| formula | case | functional | remark | chemical shift of the O K absorption edge onset vs. the same atom with the defect absent [eV] | O K-edge NEXAFS centroid shift referenced to the same atom without the defect [eV] |
|---|---|---|---|---|---|
| amorphous InGaZnO4 | O atom (of a hydroxyl; neighbours Zn at 1.96 Å (which has 4 O), Zn at 2.14 Å (5 O), Ga at 2.30 Å (6 O); H at 0.983 Å; 0.98 Å from the defect) at interstitial H (charge +1; as a hydroxyl; nearest metals Ga at 2.5 Å, Zn at 2.5 Å, Zn at 2.7 Å, Ga at 2.8 Å and Ga at 3.0 Å) | r2SCAN with half a core hole | such values missed their lab check; a learned potential made the glass; includes a lasting rearrangement of the glass | 1.60 | 1.24 |